PbSi₄C₅ [R3m, #160], ε_biax = +2.4% in the (0001) plane, all other strains zero | GGA-PBE | mean NN distance 1.929 Å | minimum first-shell distance around Si 1.854 Å | longest Si bond length in the first coordination shell 1.996 Å